{"compound": "In-doped wurtzite GaN with In on 8.33% of cation sites", "system": "(0001) film at +2% biaxial strain, one quasi-random Ga44In4N48 cell, lowest unconstrained path found for polarization reversal in 48 formula units", "method": "DFT-r2SCAN", "remark": "not checked against measurements", "transition-state energy for polarization switching, relative to the initial polar state [meV per formula unit]": 101.3}
{"compound": "amorphous Ga-Zn oxide (Ga:Zn = 1:1)", "system": "Zn atom (bonded to 4 O; 3.78 Å from the defect) at an O vacancy with one H 4.0 Å away (charge -1; as H on metal; the missing O was bonded to 2 Ga and 2 Zn; the metals nearest to the vacant site are Ga at 1.3 Å, Zn at 1.8 Å, Zn at 2.1 Å, Zn at 3.2 Å and Zn at 3.4 Å)", "method": "LAK on r2SCAN geometries", "remark": "such values missed their lab check; a learned potential made the glass; metals trap two of the electrons", "C_Q(⁶⁷Zn) [MHz]": 17.2}
{"compound": "amorphous In-Ga-O with In:Ga = 1:2", "system": "O atom (bonded to 3 In and 1 Ga; 3.48 Å from the defect) at an O vacancy with one H 2.7 Å away (charge -1; as H on metal; the missing O was bonded to 1 In and 2 Ga; the metals nearest to the vacant site are Ga at 0.8 Å, In at 2.3 Å, Ga at 2.8 Å, Ga at 3.2 Å and Ga at 3.5 Å)", "method": "DFT-r2SCAN", "remark": "such values missed their lab check; a learned potential made the glass; metals trap two of the electrons, and in HSE06 such forms are almost never as stable as charge +1", "¹⁷O quadrupolar coupling constant C_Q [MHz]": 2.13, "electric field gradient asymmetry parameter": 0.56}
{"compound": "amorphous oxide with a metal composition of In:Ga:Zn = 5:1:3", "system": "O atom (bonded to 4 In at 2.10 to 2.55 Å), defect-free, quenched sample 5", "method": "r2SCAN with semicore states", "remark": "such values missed their lab check; a learned potential made the glass", "¹⁷O quadrupolar coupling constant C_Q [MHz]": 3.92}